Simulation summary

Ti$_3$CN$_2$(001) surface (space group I4/mmm), 12.7 Å film by PBEsol -> surface energy 1.34 J/m²
WReCo2P2 (space group Pmn21), (100) surface, 5.7 Å film by PBE -> surface energy 2.31 J/m²